Within r2SCAN+rVV10, a Si dangling bond (backed by two Si and one Ge, a centre of the Pb family) near the interface of SiO2 on fully strained Si0.75Ge0.25(001) (a∥ = a_Si) (0.9 Å into the Si0.75Ge0.25 from interface 1, total charge 0, reaction: Si• + H2 → Si-H + H) (remark: one path at one site in one model; the released atom ends up bonded, not free; the same calculation in HSE06 missed its lab check) is found to have an energy change from the isolated neutral dangling bond and gaseous H2 to the initial state of -0.03 eV, an energy of the transition state with respect to the neutral dangling bond plus free H2 of 1.10 eV and an energy of the separated products relative to the separated reactants of 1.20 eV. A Si dangling bond (backed by three Si, a centre of the Pb family) near the interface of HfO2/SiO2 on Si(110) (0.7 Å into the Si from interface 1, the upper (110) face of Si against SiO2, total charge 0, reaction: Si• + H2 → Si-H + H) was studied in r²SCAN (remark: one path at one site in one model; the same calculation in HSE06 missed its lab check), where its energy change from the isolated neutral dangling bond and gaseous H2 to the initial state equals 0.17 eV and its energy of the separated products relative to the separated reactants equals 1.25 eV. a Si dangling bond bonded to three C atoms near the interface between nitrided SiO2 and the polar faces of 4H-SiC (0.7 Å into the 4H-SiC from interface 1, the Si face, (0001), of 4H-SiC against nitrided SiO2, total charge 0, reaction: Si• + H2 → Si-H + H) was studied in HISS (remark: one path at one site in one model; the same calculation in HSE06 missed its lab check), where its energy change from the isolated neutral dangling bond and gaseous H2 to the initial state equals 0.21 eV, its energy of the transition state with respect to the neutral dangling bond plus free H2 equals 0.79 eV and its energy of the separated products relative to the separated reactants equals 0.60 eV. Within RPBE, an N dangling bond (backed by two Si) near the interface of Si3N4 on the polar faces of Al0.25Ga0.75N (2.7 Å into the amorphous Si3N4 from interface 1, the metal face, (0001), of Al0.25Ga0.75N against Si3N4, total charge 0, reaction: N• + H2 → N-H + H) (remark: one path at one site in one model; the released atom ends up bonded, not free; not checked against measurements) is found to have an energy change from the isolated neutral dangling bond and gaseous H2 to the initial state of 0.95 eV, an energy of the transition state with respect to the neutral dangling bond plus free H2 of 1.14 eV, a final-state energy relative to the isolated neutral dangling bond and gas-phase H2 of -0.36 eV and an energy of the separated products relative to the separated reactants of 0.16 eV.